Computed values

When Mn_Ag (next to 3 Ag and 5 Te) in Ag2Te2Se (P-1) (site fraction 1/12) is calculated with HSE06 (remark: doubtful: the moment doesn't fit the electron count, so bands are partly filled on this k-mesh), the calculated largest spacing between adjacent energy levels near the Fermi level is 0.367 eV, the calculated occupied-unoccupied gap is 0.000 eV, the net spin magnetisation per cell is 4.244 μB and the maximum local spin moment is 4.448 μB.
When Ba2CN2Br2 (C2/m) is calculated with r2SCAN+SOC (remark: doubtful), the directional harmonic mean hole mass ⟨1/mh*⟩⁻¹ is 2.491 m_e.
When La_Ba (site 2 of 2) in Ba2SiTe4 (P2_1/m) (site fraction 1/8) is calculated with vdW-DF (remark: doubtful: it includes the strain energy of another functional's geometry), the energy of substitution is 1.30 eV.
We ran PBEsol on a (10-10) slab of Y3PtAu2In3 (P-62m) (6.6 Å thick) and found that its WF is 3.38 eV.
When Ti3MoRu2 (P4/mmm) is calculated with PET-OMat-S (machine-learned potential), the bulk modulus is 195 GPa.
We ran vdW-DF3-opt1 on a (001) slab of AgInBi (Immm) (5.9 Å thick) and found that its WF is 4.40 eV.
We ran r²SCAN on Sn substituting for Al in AlNbO4 (P2/c) (1 in 8) and found that its cell length a is 4.565 angstrom, its b-axis length is 5.492 angstrom, its unit-cell parameter c is 4.923 angstrom, its ⟨d⟩ from the doped site to its 6 NNs is 2.048 angstrom and its relative change in mean atomic volume is 2.514 %.
When a (10-10) slab of Sc3PdAl3Si2 (P-62m) (17.1 Å thick) is calculated with PBEsol, the specific surface energy is 1.54 J/m2.
We ran HSE06 on N substituting for O in BaMnCO3F2 (P63/m) (1 in 18) and found that its energy of substitution is 3.85 eV.
We ran r²SCAN on Pb substituting for In (site 2 of 2) in In2Al4N5As (P3m1) (1 in 8) (remark: doubtful) and found that its net spin magnetisation per cell is 0.125 μB and its maximum local spin moment is 0.046 μB.
When RbCuH2 (Fd-3m) is calculated with HSE06, the G_VRH is 22.77 GPa, the Young's modulus E in the Hill approximation is 56.96 GPa, the Poisson's ratio (Voigt–Reuss–Hill average) is 0.251, the longitudinal wave speed cL in a polycrystal is 4.055 km/s, the aggregate shear-wave velocity VS is 2.339 km/s and the θD from elastic constants is 313.1 K.
We ran PBEsol on Sc5ZrN6 (C2/m) and found that its cell length a is 5.485 angstrom, its b-axis length is 9.499 angstrom, its unit-cell parameter c is 5.484 angstrom, its density is 4.931 g/cc, its average nearest-neighbor distance is 2.233 angstrom and its β (conventional cell) is 109.5 degrees.
We ran PBEsol on the (100) surface of SrRh2Ga2 (P4/nmm) (8.7 Å film) (remark: doubtful) and found that its density of states within about 0.2 eV of the Fermi energy is 0.434 states/eV per atom.
We ran SG4 on Se_Ge^{×} (site 2 of 3) in Ge3Sb2Se2Te4 (Cm) (33-atom supercell) and found that its calculated occupied-unoccupied gap is 0.000 eV.
We ran MACE-MPA-0 (machine-learned potential) on Ca2YAu2AgIn3 (Amm2) and found that its heat of formation is -0.62 eV atom⁻¹.
When a (110) slab of Sc3Te4 (C2/m) (3.9 Å thick) is calculated with HSE12 (remark: doubtful: it includes the strain energy of another functional's geometry), the specific surface energy is 0.49 J/m2.
When ordered Hf0.5Zr0.5Ge (Pmc2_1) is calculated with HSE06, the density of states within about 0.4 eV of the Fermi energy is 0.228 states/eV per atom.
We ran WC on Al_Au^{×} (next to 4 Al, 6 Au, 3 Mg and 1 Sc) in MgScAu4Al2 (R-3m) (32-site supercell, all Δμ = 0 relative to the elemental phases) (remark: doubtful: it includes the strain energy of another functional's geometry) and found that its E_form is 0.98 eV.
We ran HSE06 on Ti_Al^{×} (site 2 of 2) in Sc12TiAl3 (P4/mmm) (32-site supercell, all Δμ = 0 relative to the elemental phases) (remark: doubtful: it includes the strain energy of another functional's geometry) and found that its E_form is 1.87 eV.
When Ga_Pt (6-fold site) in LaPt4Ni (P-31m) (site fraction 1/24) is calculated with PBEsol, the energy of substitution is -0.51 eV.
We ran rev-vdW-DF2 on Sr substituting for Ba (site 2 of 2) in Ba3ScZr2O9 (P-3m1) (1 in 6) (remark: doubtful: it includes the strain energy of another functional's geometry) and found that its energy of substitution is 0.27 eV.
We ran LDA on a (110) slab of L21 TaCo2Al (8.3 Å thick) (remark: doubtful: it includes the strain energy of another functional's geometry) and found that its specific surface energy is 2.44 J/m2.
We ran HSE03 on CoRh2Se3S (R-3m) (remark: doubtful: it includes the strain energy of another functional's geometry) and found that its ΔE_mix vs. Fd-3m CoRh2S4 and Fd-3m CoRh2Se4 is 7.269 meV/atom.
When In3P2As (Cc) is calculated with MACE-MPA-0 (machine-learned potential), the bulk modulus is 64 GPa.
When the (11-20) surface of Na5HCl4 (R-3m) (7.8 Å film) is calculated with HSEsol, the E_vac − E_CBM is 1.46 eV.
When a (100) film of CoPt2Ni (about 9 Å thick ({110} on the underlying tetragonal axes), with Pd for the outermost Pt) is calculated with r²SCAN, the density of states within about 0.2 eV of the Fermi energy is 0.849 states/eV per atom, the near-EF spin polarization is -64.24 % and the maximum local spin moment is 2.303 μB.
When Lu_Ta in Ba2LaTaO6 (R-3) (site fraction 1/4) is calculated with PBEsol (remark: doubtful: the moment doesn't fit the electron count, so bands are partly filled on this k-mesh), the net spin magnetisation per cell is 1 μB and the maximum local spin moment is 0.155 μB.
We ran PBEsol on Re_Ge (site 2 of 2) in alpha-Ge3N4 (site fraction 1/12) and found that its net spin magnetisation per cell is 1 μB.
We ran PBEsol on a (10-10) slab of Mg2RuGa (P6_3/mmc) (11.2 Å thick) and found that its WF is 3.72 eV.
We ran r²SCAN on YScAgZn (F-43m) and found that its density of states within about 0.4 eV of the Fermi energy is 0.774 states/eV per atom.
When Va_V^{×} (site 3 of 3) in V3Cr3Mn2 (Pmmm) (32-site supercell, all Δμ = 0 relative to the elemental phases) is calculated with SCAN+rVV10 (remark: doubtful: it includes the strain energy of another functional's geometry), the E_form is 4.59 eV.
We ran r²SCAN on Rh substituting for Ca in scheelite-type CaMoO4 (I41/a) (1 in 8) and found that its net spin magnetisation per cell is 3 μB and its maximum local spin moment is 2.363 μB.